Task: estimate the HSE result for Sn on Al's site in wurtzite AlN in P63mc (net spin 0 μB at charge +1 and 1 μB at charge 0) (remark: one charge is never the lowest (negative U)).
Answer: mass-weighted displacement ΔQ between the charge states (+1/0) 2.33 amu^½ Å and largest displacement of an atom between the charge states (+1/0) 0.18 Å

Q: What does DD-r²SCAN give for substitutional vanadium on the indium site in c-indium sesquioxide (on In bonded to 6 O at 2.19 Å on average, magnetization 0 μB per cell at charge +2 and 1 μB per cell at charge +1)?
A: The mass-weighted displacement ΔQ between the charge states (+2/+1) is 2.51 amu^½ Å and the largest displacement of an atom between the charge states (+2/+1) is 0.13 Å.

Q: What does HISS give for Zn on Si's site next to interstitial Ni in diamond cubic Si in Fd-3m (net spin 2 μB at charge 0 and 1 μB at charge -1) (remark: the spin is unsure)?
A: The mass-weighted displacement ΔQ between the charge states (0/-1) is 1.90 amu^½ Å and the largest displacement of an atom between the charge states (0/-1) is 0.15 Å.

Q: What does DD-r²SCAN give for interstitial N in α-quartz SiO2 in P3221 (net spin 0 μB at charge -1 and 1 μB at charge -2, in a metastable form at charge -1) (remark: one charge is never the lowest (negative U))?
A: The mass-weighted displacement ΔQ between the charge states (-1/-2) is 7.08 amu^½ Å and the largest displacement of an atom between the charge states (-1/-2) is 0.88 Å.

Q: What does HISS give for substitutional tin on the hafnium site (Sn_Hf) in monoclinic hafnium dioxide in P2_1/c, #14 (μ_tot(q = -1) = 1 μB, μ_tot(q = -2) = 0 μB) (remark: one charge is never the lowest (negative U))?
A: The mass-weighted displacement ΔQ between the charge states (-1/-2) is 2.06 amu^½ Å and the largest displacement of an atom between the charge states (-1/-2) is 0.19 Å.

Q: What does HSE give for H_i near the SiO2/Si0.75Ge0.25(001) interface, Si0.75Ge0.25 strained to Si (1.9 Å from interface 2 in a-SiO2, bonded to 1 O for q = +1 and to 1 Si for q = -1) (remark: one site in one model; a lower state of another sort isn't counted; its depth differs with its charge; this method missed its lab check; includes rebonding)?
A: The mass-weighted displacement ΔQ between the charge states (+1/-1) is 6.7 amu^½ Å.

Task: estimate the DD-r²SCAN result for substitutional arsenic on the nitrogen site (As_N) in β-trisilicon tetranitride (on N bonded to 3 Si at 1.74 Å on average, magnetization 0 μB per cell at charge -2 and 1 μB per cell at charge -3) (remark: it has rearranged away from the named sites; one charge is never the lowest (negative U)).
Answer: mass-weighted displacement ΔQ between the charge states (-2/-3) 5.38 amu^½ Å and largest displacement of an atom between the charge states (-2/-3) 0.45 Å

Q: What does HISS give for interstitial Ir in α-Al2O3 in R-3c (net spin 1 μB at charge +2 and 0 μB at charge +1)?
A: The mass-weighted displacement ΔQ between the charge states (+2/+1) is 4.64 amu^½ Å and the largest displacement of an atom between the charge states (+2/+1) is 0.29 Å.

Q: What does HSE give for O-vacancy defect near the interface of an amorphous HfO2 film on amorphous InGa3Zn2O8 (site with 1 Ga, 1 In and 1 Zn neighbors in amorphous InGa3Zn2O8, 2.6 Å away from interface 2) (remark: one site in one model; one charge is only metastable; the glass itself may hold the carrier; not converged with the cell's size; a lower structure may be missing; this method missed its lab check; includes rebonding)?
A: The mass-weighted displacement ΔQ between the charge states (+2/0) is 21.2 amu^½ Å.

Task: estimate the HISS result for substitutional phosphorus on the oxygen site (P_O) in MgO (magnesia) (μ_tot(q = +3) = 0 μB, μ_tot(q = +2) = 1 μB) (remark: it has rearranged away from the named sites; one charge is never the lowest (negative U)).
Answer: mass-weighted displacement ΔQ between the charge states (+3/+2) 9.06 amu^½ Å and largest displacement of an atom between the charge states (+3/+2) 1.14 Å

Task: estimate the DD-r²SCAN result for Ru on Zr's site in monoclinic ZrO2 in P21/c (net spin 2 μB at charge 0 and 1 μB at charge -1).
Answer: mass-weighted displacement ΔQ between the charge states (0/-1) 1.41 amu^½ Å and largest displacement of an atom between the charge states (0/-1) 0.13 Å

Q: What does DD-r²SCAN give for zinc in an interstitial position (Zn_i) in zinc blende Si0.5Ge0.5 in F-43m, #216 (chemically ordered alloy, total spin moment of 0 μ_B in the +2 charge state and 1 μ_B in the +1 charge state)?
A: The mass-weighted displacement ΔQ between the charge states (+2/+1) is 0.44 amu^½ Å and the largest displacement of an atom between the charge states (+2/+1) is 0.01 Å.

Q: What does DD-r²SCAN give for substitutional tellurium on the oxygen site (Te_O) in monoclinic gallia (on O bonded to 4 Ga at 2.01 Å on average, magnetization 0 μB per cell at charge +6 and 1 μB per cell at charge +5, not the lowest-energy form at charge +5) (remark: it has rearranged away from the named sites; the same atoms are lower as another defect; one charge is never the lowest (negative U); an unsure charge correction)?
A: The mass-weighted displacement ΔQ between the charge states (+6/+5) is 4.90 amu^½ Å and the largest displacement of an atom between the charge states (+6/+5) is 0.64 Å.

Q: What does HISS give for a silicon vacancy neighboring substitutional oxygen on the carbon site (V_Si–O_C) in 4H-carborundum in P6_3mc, #186 (on a hexagonal C lattice site and a quasi-cubic Si lattice site, total spin moment 1 μB in the -1 charge state and 0 μB in the -2 charge state)?
A: The mass-weighted displacement ΔQ between the charge states (-1/-2) is 0.80 amu^½ Å and the largest displacement of an atom between the charge states (-1/-2) is 0.08 Å.

Task: estimate the DD-r²SCAN result for a nitrogen vacancy (V_N) in sinoite (disilicon dinitride oxide) (μ_tot(q = -1) = 0 μB, μ_tot(q = -2) = 1 μB).
Answer: mass-weighted displacement ΔQ between the charge states (-1/-2) 1.48 amu^½ Å and largest displacement of an atom between the charge states (-1/-2) 0.11 Å

Q: What does HSE give for an O vacancy near the interface of HfO2/SiO2 on Si(001) (depth 1.3 Å in a-SiO2 from interface 4, the lower face of Si(001), with 2 Si nearest neighbours) (remark: one site in one model; one charge is only metastable; this method missed its lab check; includes rebonding)?
A: The mass-weighted displacement ΔQ between the charge states (+1/0) is 8.9 amu^½ Å.

Task: estimate the DD-r²SCAN result for fluorine in an interstitial position neighboring a lattice vacancy (F_i–V_Ge) in Ge (germanium) (μ_tot(q = +1) = 0 μB, μ_tot(q = 0) = 1 μB).
Answer: mass-weighted displacement ΔQ between the charge states (+1/0) 3.61 amu^½ Å and largest displacement of an atom between the charge states (+1/0) 0.35 Å

Task: estimate the HSE result for mercury at a substitutional site (Hg_C) in C (carbon) in Fd-3m, #227 (μ_tot(q = +1) = 3 μB, μ_tot(q = 0) = 2 μB) (remark: the spin is unsure).
Answer: mass-weighted displacement ΔQ between the charge states (+1/0) 0.90 amu^½ Å and largest displacement of an atom between the charge states (+1/0) 0.05 Å

Task: estimate the HISS result for an oxygen vacancy (V_O) in zircon-type hafnium orthosilicate (μ_tot(q = -2) = 0 μB, μ_tot(q = -3) = 1 μB) (remark: the spin is unsure).
Answer: mass-weighted displacement ΔQ between the charge states (-2/-3) 1.86 amu^½ Å and largest displacement of an atom between the charge states (-2/-3) 0.12 Å

Q: What does r²SCAN give for Sc on Ga's site next to a vacancy of N in wurtzite GaN in P63mc (net spin 0 μB at charge +3 and 1 μB at charge +2, in a metastable form at charge +3) (remark: the pair isn't bound at some charges; one charge would lose its carrier to a band)?
A: The mass-weighted displacement ΔQ between the charge states (+3/+2) is 3.31 amu^½ Å and the largest displacement of an atom between the charge states (+3/+2) is 0.23 Å.

Q: What does HSE give for interstitial H near the a-HfO2/a-In2O3 interface (0.9 Å from interface 2 in a-HfO2, bonded to 1 O for q = +1 and to 2 In for q = -1) (remark: one site in one model; one charge is only metastable; not converged with the cell's size; this method missed its lab check; includes rebonding)?
A: The mass-weighted displacement ΔQ between the charge states (+1/-1) is 16.2 amu^½ Å.

Q: What does HISS give for a gallium vacancy (V_Ga) in GaAs (gallium(III) arsenide) (μ_tot(q = 0) = 3 μB, μ_tot(q = -1) = 2 μB) (remark: the spin is unsure)?
A: The mass-weighted displacement ΔQ between the charge states (0/-1) is 4.66 amu^½ Å and the largest displacement of an atom between the charge states (0/-1) is 0.30 Å.

Q: What does HSE give for substitutional cobalt on the boron site (Co_B) in c-boron monoarsenide (μ_tot(q = 0) = 2 μB, μ_tot(q = -1) = 3 μB)?
A: The mass-weighted displacement ΔQ between the charge states (0/-1) is 1.16 amu^½ Å and the largest displacement of an atom between the charge states (0/-1) is 0.05 Å.

Q: What does HSE give for V_O defect in the interface region of a-SiO2 on a-InGaZnO4, interface model 2 (at a depth of 4.4 Å in amorphous SiO2 from interface 2, 2-fold coordinated by Si) (remark: one site in one model; a metastable level; this method missed its lab check; includes rebonding)?
A: The mass-weighted displacement ΔQ between the charge states (+1/0) is 14.7 amu^½ Å.